Calculated properties

Nb2VS9 (space group No. 11) | r²SCAN+rVV10 | theoretical density 3.95 g/cm³ | decomposition energy (negative if stable) 18 meV/atom | atomization energy per atom 4.75 eV/atom | density of states at the Fermi level 0.15 per eV per atom
CaCoC (space group No. 131), u: 6.6, j: 0.82, double counting: fixed, bands: pbesol, kelvin: 600 | PBEsol+DMFT at 600 K with U = 6.6 eV, J = 0.82 eV and a fixed double counting | relative DMFT spectral weight of the magnetic ions at the poorer gap edge (taken as 0 for no gap or a gap set by a wide band) 0.00 %
Hg5W18O54 (space group P31m) | HSE06 hybrid DFT | calculated band gap Eg 0.97 eV
NiGaO3 (space group No. 2) | r²SCAN+U | formation energy -1.53 eV/atom
CrS (space group F-43m) | r2SCAN meta-GGA (remark: the magnetic order is undecided) | largest atomic magnetic moment 3.42 μ_B | saturation magnetization 1.12 T | spin polarization ratio at the Fermi energy (absolute value) 100 % | energy change from FM to the most stable non-FM ordering 0.0 meV per magnetic atom; vs measured: CrS (C2/c): ordered moment = 3.4 μB (for Cr, 77 K)
HfPtGe (space group No. 62) | r2SCAN meta-GGA | magnetic moment 0.00 μB/atom
LuMoO3 (space group Pnma) | r2SCAN meta-GGA | theoretical density 8.98 g/cm³ | decomposition energy (negative if stable) 137 meV/atom | atomization energy per atom 6.46 eV/atom
Li2Se2O7 (space group No. 2), (010)-oriented surface | r2SCAN meta-GGA | ionisation energy 8.30 eV
Ba3BiAs (space group No. 63) | r2SCAN meta-GGA | electronic contribution to the dielectric constant from r2SCAN 8.67
Ba2Sr6Ti5Re3O24 (space group C2/m) | r²SCAN+U | calculated band gap Eg 0.59 eV
AgSn2 (space group No. 140), NSP calculation | r²SCAN+rVV10 | V/N 23.3 Å³ per atom
Ba12Lu5Bi9O42 (space group C2/m) | r²SCANh | calculated band gap Eg 0.00 eV
CdO (space group F-43m) | r²SCAN+rVV10 | formation energy -1.18 eV/atom; vs measured: CdO (monteponite, Fm-3m): formation enthalpy = -61.7 kcal/mol (298 K)
BeMn2F6 (space group No. 68) | r²SCAN+U | calculated minimum direct band gap 5.05 eV
Pd5Te4 (space group P2/c) | r²SCAN+rVV10 | V/N 22.3 Å³ per atom
SrInRhO4 (space group No. 31) | r2SCAN meta-GGA | magnetic moment 0.00 μB/atom